{"compound": "Cd2SeTe", "space_group": "I-42d, No. 122", "method": "Stillinger-Weber (force field)", "bulk modulus [GPa]": 48}
{"compound": "La2NSeF (010) surface", "space_group": "C2/m, No. 12", "system": "slab thickness = 8.1 Å", "method": "HSE06", "valence band maximum below the vacuum level [eV]": 4.45}